First-principles data

Task: estimate the HSE06 (relaxed in HSE06) result for a peroxide O-O dimer (self-trapped holes, defect charge +2) in amorphous Ga-Zn-O (1:5 Ga:Zn) (remark: a learned potential made the glass; not checked against measurements, and a related check on crystals missed).
Answer: standard deviation over sites at the top of the valence band of the effective correlation energy U 0.32 eV